DFT results

r²SCAN+rVV10 gives RaPb2O2Te (P21/m) a hole mass along the b-axis of 0.45 m0, an effective mass of holes in the a direction of 1.2 m0 and an effective mass of holes along c* of 3.8 m0.
r²SCAN gives orthorhombic K<sub>3</sub>OsH<sub>7</sub> (Fmm2) a hole mass along the b-axis of 8.3 m0, a hole effective mass along [001] of 29 m0 and an effective mass of holes in the a direction of 34 m0.
r²SCAN predicts that CsAlF4·2H2O (C2/c) has a hole mass 6° off [101] of 6.9 m0 and a hole mass along the b-axis of 38 m0.
r²SCAN gives KBiCu2S3 (P-1) a m<sub>h</sub>* (9° from a) of 1.1 m0, a hole effective mass at 10° from the normal to the ab plane of 1.8 m0 and a hole effective mass m<sub>h</sub>* at 5° from [010] of 5.2 m0.
r²SCAN gives tetragonal KTl(HF<sub>2</sub>)<sub>2</sub> (I422) a m<sub>h</sub>* (ab plane) of 1.4 m0 and a hole effective mass along [001] of 0.70 m0.
r²SCAN+rVV10 gives orthorhombic CaZrSe<sub>3</sub> (Pnma) an effective mass of holes in the a direction of 0.35 m0, a hole mass along the b-axis of 0.85 m0 and a hole effective mass along [001] of 1.8 m0.
r²SCAN+rVV10 predicts that monoclinic C<sub>10</sub>H<sub>10</sub>Cl<sub>4</sub>I<sub>2</sub>N<sub>2</sub>O<sub>2</sub>U (C2/m) has a m<sub>h</sub> at 5° to [001] of 1.1 m0, a m<sub>h</sub> at 5° to the (100) plane normal of 5.1 m0 and a hole mass along the b-axis of 14 m0.
r²SCAN+rVV10 gives monoclinic C<sub>12</sub>N<sub>2</sub>F<sub>10</sub> (C2/c) a hole mass along the b-axis of 37 m0.